Calculated properties

crystal & symmetry & system & theory & remark & result \\
\hline
gaseous YCl3(NCMe) & - & name: (acetonitrile)trichloroyttrium & ωB97M-V without VV10//ωB97X-D3(BJ) & not checked against measurements & mean static electronic polarizability 16.4 Å³ \\
a-InGaZnO4 at a low density of 5.24 g/cm³ & - & O atom (neighbours Ga at 1.84 Å (which has 4 O), Ga at 1.84 Å (4 O), In at 2.50 Å (5 O); 2.35 Å from the defect) at interstitial H (charge -1; as H on metal; nearest metals In at 1.8 Å, In at 1.9 Å, Zn at 2.6 Å, Ga at 2.8 Å and In at 3.4 Å) & LAK ΔSCF on r2SCAN geometries & not checked against measurements; a learned potential made the glass; usually not the lowest form at this charge; includes a lasting rearrangement of the glass; without the cell's charged background, about 0.2 eV higher per unit of positive charge & core-level O 1s binding-energy shift (relative to its element's mean in the defect-free film) -0.12 eV \\
O-site vacancy in 1:2 In:Ga amorphous oxide (cation atomic ratio) & - & sample #5, 180 atoms & HSE06 (relaxed in HSE06) + transition-state theory with r2SCAN prefactors & a learned potential made the glass; not checked against measurements & log10 of the defect's diffusivity in cm²/s (charge +2, at 100 °C) -16.9; log10 of the defect's diffusivity in cm²/s (charge +2, at 200 °C) -13.7; log10 of the defect's diffusivity in cm²/s (charge +2, at 300 °C) -11.7; log10 of the defect's diffusivity in cm²/s (charge +2, at 400 °C) -10.3 \\
the gas-phase dissociative electron attachment e⁻ + Zn(OMe) → Zn + OCH3⁻ & - & - & B2GP-PLYP-D3(BJ)//ωB97X-D3(BJ) & not checked against measurements & thermochemical threshold energy at 0 K -0.31 eV \\
t-HfO2:Eu (P42/nmc) with 6.25% Eu on the cation sublattice and 1.56% charge-compensating V_O on the O sublattice & - & zero external stress, random alloy modelled by one Hf30Eu2O63 SQS & LDA & the same calculation in r2SCAN+rVV10 missed its lab check; the tetragonal cell is distorted, and is tetragonal only on average; the cell is held, and may deform if free & mean static permittivity (at fixed strain) 37.9; lowest principal static permittivity (at fixed strain) 22.8; middle principal static permittivity (at fixed strain) 42.0; highest principal static permittivity (at fixed strain) 49.0 \\
C & Fd-3m & relaxed shear on the (111) plane in the [11-2] direction at a fixed hydrostatic pressure of −2 GPa, stress and strain measured from equilibrium at that pressure & r2SCAN & on a coarse k-mesh that may miss the band edges & band gap (at r2SCAN's highest stress) 0.00 eV \\
amorphous HfO2 between TiN(001) electrodes with 5.2 more O per nm² & - & O atom (bonded to 1 H at 0.97 Å, 1 Ti at 2.20 Å and 2 Hf at 2.33 to 2.35 Å; bonded to the added H; 2.1 Å into the amorphous HfO2 from the electrode's outer plane) at H on O's site (2.6 Å into the amorphous HfO2 from the electrode's outer plane) in a stack & r2SCAN ΔSCF & atoms' shifts narrowly missed their lab check; one small model of the interface; the stack has a lower, rebuilt form; atoms move off their sites & core-level O 1s binding-energy shift (relative to the same atom without the defect) 2.20 eV \\
hydroxylated α-cristobalite SiO2(101) (4.9 OH/nm², single silanols) & - & etch step (*O)3SiF + MeOH(g) → (*O)2SiF(OCH3) + *OH (MeOH breaking the Si-O back bond), simulation cell of 1.63 nm² & HSE06-D3(BJ)//r2SCAN+rVV10 with a ωB97M-V cluster correction & r2SCAN+rVV10 missed its lab check on barriers; a higher saddle may lie on the way & activation barrier (from the adsorbed state) 1.66 eV; transition-state energy (relative to the separated reactants) 0.94 eV; reverse barrier 0.46 eV \\
bare wurtzite ZnO(10-10) & - & reaction Zn* + 2 HCl(g) + 2 N2H4(g) → Zn vacancy holding 2 H + ZnCl2(N2H4)2(g) at a top Zn atom (originally bonded to 3 O), 1.34 nm² cell & RPBE//r2SCAN+rVV10 & not checked against measurements; the last uptake includes an O atom's return to its site & overall reaction energy per atom removed -2.84 eV \\
alpha-quartz GeO2 & P3121 & H interstitial (H_i), charge 0, spin 1/2, about C1 symmetry, nucleus: O with 2 Ge at 1.74 to 1.82 Å, 1.82 Å from the atom with the most spin & r2SCAN on HSE06 geometries & this charge is never the stable one & net spin on the atom (in its Voronoi cell) 0.162 electrons \\
amorphous HfO2 with 6.7 OH/nm² & - & reaction O-[C3H9Si]* + Hf(NMe2)4 → O-Hf(NMe2)3* + [C3H9Si]NMe2 (Hf(NMe2)4 = tetrakis(dimethylamido)hafnium) at a full inhibitor layer of chlorotrimethylsilane (bound by SiMe3Cl + H* → SiC3H9* + HCl; 2.5 per nm²), less one molecule per cell,, A = 1.19 nm² per cell & rev-vdW-DF2//r2SCAN+rVV10 & not checked against measurements; from a constrained structure, not a true saddle; one patch of a glass that a learned potential made; other bonds change too & transition-state energy (relative to the separated reactants) 0.03 eV; activation barrier (from the adsorbed state) 0.95 eV \\
reaction Ni(CO)* → Ni* + CO* on Ni/Si-terminated NiSi(111) precovered with 13.0 Si per nm² & - & in-plane cell area 1.16 nm² & rev-vdW-DF2 & this method missed its lab check on clean surfaces' barriers; only an estimate, as no saddle converged & activation barrier from the adsorbed reactant 1.54 eV; reverse activation barrier from the separately adsorbed products 0.53 eV; energy of the transition state less that on the clean surface, both relative to the gas 0.87 eV \\